{"formula": "orthorhombic AgAu₃Zn₂", "sg": "Cmmm", "xc": "r2SCAN", "ΔEf [eV per atom]": -0.17}
{"formula": "hexagonal FrNpS₂", "sg": "P6₃/mmc", "xc": "r2SCAN+rVV10", "ΔEf [eV per atom]": -1.88}
{"formula": "monoclinic Ag₂CuP₄O₁₂", "sg": "C2/c", "xc": "r2SCAN+U", "ΔEf [eV per atom]": -1.93}
{"formula": "hexagonal Mg₄RuPtGe₂", "sg": "P6̄m2", "xc": "r2SCAN", "ΔEf [eV per atom]": -0.46}
{"formula": "Co3Ni", "sg": "Pm-3m", "xc": "r2SCAN", "ΔEf [eV per atom]": -0.01}
{"formula": "hexagonal Pt₂InBi", "sg": "P6̄m2", "xc": "r2SCAN", "ΔEf [eV per atom]": -0.46}
{"formula": "monoclinic Mn₃Si₃O₁₀", "sg": "C2/c", "xc": "r2SCAN+U", "ΔEf [eV per atom]": -2.59}
{"formula": "tetragonal CaIr₂Al₂", "sg": "P4/nmm", "xc": "r2SCAN", "ΔEf [eV per atom]": -0.83}